With r2SCAN+rVV10, we obtain for a 2D sheet of Si2Te (Cmcm) (1 layer) an electron work function of 4.2 eV.

With DFT-HSE06, we obtain for a (010) slab of Ta3Mo2Rh (about 13 Å thick ({110} on the underlying cubic axes), with Cr for the outermost Mo) (remark: doubtful: the result may owe much to the strain of another method's geometry) an electron work function of 4.4 eV.

With r2SCAN+rVV10, we obtain for Rb2PdSSe(100) surface (Imm2) (5.6 Å film) an electron work function of 3.0 eV.

With DFT-r2SCAN, we obtain for TiPdAl(10-10) surface (P63/mmc) (7.7 Å film) an electron work function of 4.8 eV.